Formula & Symmetry & System & Functional & Remark & Result \\
\hline
near-interface Si dangling-bond defect backed by one N and two C at nitrided SiO$_2$ on 4H-SiC(11$\bar{2}$0) & - & 0.6 Å into the 4H-SiC from interface 1, total charge 0, reaction: Si• + HCl → Si-Cl + H & r2SCAN & one path at one site in one model; the start is hardly a minimum; the reactants have a lower arrangement; not checked against measurements & energy of the initial state relative to the neutral dangling bond alone and HCl in the gas 0.77 eV \\
hydroxylated (0001) surface of α-Al$_2$O$_3$ with a bridging OH density of 15.3 nm⁻² & - & Zr atom (in C6H18N3Zr; bonded to 3 N, and to 3 O of the surface) of the adsorbed product of the step O-H* + Zr(NMe2)4 → O-Zr(NMe2)3* + HNMe2, coverage = 0.73/nm2 & HSE06 ΔSCF on r2SCAN+rVV10 geometries & not checked against measurements; the product may have lower forms; less sure for a transition metal in a compound & core-level Zr 3d5/2 binding-energy shift (relative to Zr bonded to 4 N in gaseous Zr(NMe2)4) -0.66 eV \\
diamond cubic Si & Fd-3m & As on Si's site next to Zn on Si's site, charge 0, spin 1/2, about Cs symmetry, nucleus: Si with 4 Si at 2.35 to 2.36 Å, 3.81 Å from the atom with the most spin, mean of 2 alike, the higher in isotropic coupling's size of 2 such & r2SCAN on HSE06 geometries & - & net spin on the atom (in its Voronoi cell) 0.017 electrons \\
dissociation of Al(iPr-AMD)Cl2* into AlCl2* and iPr-AMD* on the Al/Co-terminated CoAl(110) surface & - & iPr-amd: N,N'-diisopropylacetamidinate & harmonic transition-state theory on r2SCAN+rVV10//rev-vdW-DF2 & the same calculation in rev-vdW-DF2 missed its lab check on barriers; the slab's lower magnetic state isn't used & log10 of the backward rate constant in s⁻¹ (300 °C, per site at unit coverages) 10.3; log10 of the reaction probability per collision from the gas (300 °C) 0.0 \\
Al(OAc)⁺ + OAc + 2e⁻ channel in electron ionization of gas-phase Al(OAc)$_2$ & - & - & CCSD(T)//ωB97X-D3(BJ) & not checked against measurements & thermochemical threshold energy at 0 K 11.87 eV \\
FeSi-type RuSi & P213 & interstitial Ta & DD-RSH-CAM & an unsure finite-size correction; not converged with the cell's size; a lower state may be missing; spin-orbit coupling matters here, and is left out; less sure for a partly filled d or f shell; a charge may not be stable; the guest may have taken a host atom's site; this method missed its lab check & transition level above valence band (+3/+1) 0.15 eV; transition level below conduction band (+3/+1) 0.32 eV \\
amorphous In-Ga-Zn oxide (In:Ga:Zn = 10:1:1) & - & O atom (bonded to 4 In; 3.70 Å from the defect) at interstitial H (charge -1; as a hydroxyl; nearest metals In at 2.4 Å, In at 2.5 Å, In at 2.5 Å, In at 2.6 Å and In at 3.1 Å) & r2SCAN & such values missed their lab check; a learned potential made the glass; it may ionize in a larger cell; metals trap two of the electrons, and in HSE06 such forms are almost never as stable as charge +1; includes a lasting rearrangement of the glass & quadrupole coupling C_Q of ¹⁷O 2.29 MHz; field-gradient asymmetry η 0.34 \\
NO adlayer on the Si-terminated HfSi(210) surface (b < c < a) & - & periodic surface cell of 1.07 square nanometres & harmonic free energies on optB88-vdW//rev-vdW-DF2 & not checked against measurements; rough, and ignores reactions; a lower bound, as no denser layer was counted & equilibrium coverage (200 °C, under 10 Pa of NO) 10.3 per nm²; equilibrium coverage (300 °C, under 10 Pa of NO) 9.4 per nm² \\
clean (110) surface of molybdenum & - & surface Mo atom (bonded to 10 Mo, and to 2 C of the adsorbate; level with the adsorbate-free surface's top heavy atom) beside intact adsorbed hexafluorobutadiene, coverage = 0.89/nm2 & RPBE ΔSCF on r2SCAN+rVV10 geometries & its lab check passed, but had no case like this; at best metastable, as a reacted form is lower & core-level Mo 3d5/2 binding energy (from the Fermi level, calibrated to one measured line) 227.57 eV; core-level Mo 3d5/2 binding-energy shift (relative to the substrate's own line) -0.33 eV \\
the reaction AlH(CH3)2I* + TiI3* → Al(CH3)2I* + TiHI3* on Al-terminated Al3Ti(110) & - & - & rev-vdW-DF2 & this method puts whole depositions too far uphill; a bond is so stretched that an adsorbate may be little more than its pieces; an adsorbate has partly split & reaction energy (each species adsorbed separately) -0.17 eV \\
gas-phase reaction AlMeCl2(NCMe) → AlMeCl2 + MeCN & - & NCMe: acetonitrile & ωB97M-V//PBE0-D3(BJ) & this method missed its lab check & bond dissociation enthalpy at 298 K 96.2 kJ/mol; Gibbs energy of reaction at 298 K and 1 bar 56 kJ/mol; Gibbs energy of reaction at 500 K and 1 bar 28 kJ/mol; Gibbs energy of reaction at 700 K and 1 bar -1 kJ/mol \\
dried amorphous SiO2, with strained, exposed Si and 1.4 free OH per nm² & - & C atom (in C9H17N2Zr; bonded to 3 H and N; one of 4 alike) of reacted ZrCp(NMe2)3 (split into C9H17N2Zr (on O) and C2H6N (on Si)), coverage 0.69 per nm² & r2SCAN on r2SCAN+rVV10 geometries & one small patch, and a learned potential made the glass; the surface is metastable, as it has a lower form; other products may be lower & Bader charge of C (ground state) 0.37 e; Bader charge of C (with the core hole, counting its charge) -0.78 e; adsorbate's gain of Bader electrons with the core hole (which overstates the charge transfer) 0.07; range of the initial-state C 1s shifts over the like atoms (highest less lowest) 0.22 eV \\
an extra Ga atom in organosilicate glass (SiCOH) with two methyl groups to three Si & - & charge +1, mean over cells & DD-PBE0 on r2SCAN geometries & not checked against measurements; the glass is a bond-switching model & barrier to migrate 10 Å from its lowest site 0.72 eV \\
reaction Ni(iPr-dad)2* → Ni(CH3CH(CH3)NCHCHNC(CH3)CH3)(iPr-dad)* + H* on Ni/Si-terminated NiSi(111) & - & iPr-dad: 1,4-diisopropyl-1,4-diazabutadiene & harmonic transition-state theory on r2SCAN+rVV10//rev-vdW-DF2 & the same calculation in rev-vdW-DF2 missed its lab check on barriers & log10 of the forward rate constant in s⁻¹ (200 °C) 12.6; log10 of the forward rate constant in s⁻¹ (300 °C) 12.7; log10 of the forward rate constant in s⁻¹ (400 °C) 12.9; log10 of the backward rate constant in s⁻¹ (300 °C, per site at unit coverages) -14.3; log10 of the reaction probability per collision from the gas (300 °C) 0.0 \\
amorphous In-Ga-Zn oxide (In:Ga:Zn = 3:2:1) & - & Zn atom (neighbours O at 1.92, 2.00, 2.01 and 2.05 Å; nearest metal Ga at 2.99 Å; 2.05 Å from the defect) at an O vacancy holding one H (charge 0; as H on metal; the missing O was bonded to 1 Ga and 3 Zn; nearest metals Zn at 1.7 Å, Ga at 1.8 Å, Zn at 2.0 Å, In at 3.2 Å and Ga at 3.5 Å) & LAK on r2SCAN geometries & a learned potential made the glass; this form is never the stable one in HSE06 & net s spin on the atom (in its PAW sphere) -0.003 electrons; net p spin on the atom (in its PAW sphere) -0.002 electrons; net d spin on the atom (in its PAW sphere) 0.006 electrons \\
clean (0001) surface of ruthenium & - & band of the up-and-down vibration of H bonded to three Ru (one mode per cell) at the reacting site before the step Br* + H* → HBr (earlier: HBr dissociates at a bond to H), slab model with a cell area of 1.0 nm² & r2SCAN+rVV10 & not checked against measurements & infrared intensity (per cell, field normal to the surface) 0.1 km/mol \\